First-principles data

OH-terminated α-cristobalite SiO2(101) with 4.9 single Si-OH groups per nm², band of the Mo-O stretch of O bonded to Mo and Si (mixed with the Si-O stretch of O bonded to Mo and Si; one mode per cell) at the reacting site after the step O-MoCl4* + H2O → O-MoCl3(OH)* + HCl (earlier: MoCl5 binds at O-H and loses Cl as HCl), computational cell 1.6 nm² in area by GGA-PBEsol (remark: the product may have lower forms) → average length of the stretching bonds 1.809 Å